Computed values

Within rev-vdW-DF2, ScBr3 on Al/Sc-terminated Al3Sc(111) with 5.2 preadsorbed C2H5 per nm² (A = 1.16 nm²) is found to have a r_max(Sc–Br), adsorbate-internal bonds of 2.48 Å.